Simulation summary

Compound; Symmetry; System; Functional; Result
FeNiSi2; P21, #4; no spin; DFT (r2SCAN); "volumetric mass density 6.59 g/cm^3; cohesive energy Ec 5.05 eV atom⁻¹; total DOS at the Fermi energy 0.057 per eV per atom"
Ca5Ti3F16; R-3m, #166; -; DFT (r2SCAN); "volumetric mass density 3.57 g/cm^3; energy above the lowest-energy combination of other phases 32 meV atom⁻¹"
Pd8Se; Cmmm; -; DFT-PBE; "volumetric mass density 10.68 g/cm^3; energy above the lowest-energy combination of other phases 16 meV atom⁻¹; cohesive energy Ec 3.66 eV atom⁻¹; total DOS at the Fermi energy 1.23 per eV per atom"
NaCoH4; Cmcm, #63; -; DFT-PBE; "volumetric mass density 2.94 g/cm^3; energy above the lowest-energy combination of other phases 35 meV atom⁻¹; cohesive energy Ec 2.56 eV atom⁻¹"